{"compound": "hexagonal close-packed aluminium", "system": "+0.8% [0001] uniaxial strain", "method": "DFT-LDA", "electronic density of states near the Fermi level (within about 0.2 eV) [states/eV per atom]": 0.407, "Fermi-surface average of vF [10⁵ m/s]": 15.15, "energy difference ΔE with respect to the unstrained lattice [meV/atom]": 0.665, "uniaxial tensile stress (negative in compression) [GPa]": 0.900}